Computed values

We ran PET-OMat-S (machine-learned potential) on AgCuAl2 in Cm (uniaxial [001] strain of +1.6%) and found that its mean atomic volume is 15 Å^3/atom.